Simulation summary

DFT (r2SCAN) gives W₃GaAl₃Ge₂ in C2, No. 5 a calculated Eg of 0.00 eV.
DFT (r2SCAN) gives TmRuSn₂ in Cmcm, No. 63 a crystallographic density Dx of 9.96 g/cm³, an energy above the convex hull of competing phases of 1 meV/atom and an electronic density of states at the Fermi level N(EF) of 0.36 per eV per atom.